First-principles data

PBEsol+D3(BJ) predicts that MgAl11N8As4 (P3m1) (middle pair) (remark: doubtful: it includes the strain energy of another functional's geometry) has a pairwise interaction energy ΔE_int (positive = repulsive) of 0.416 eV.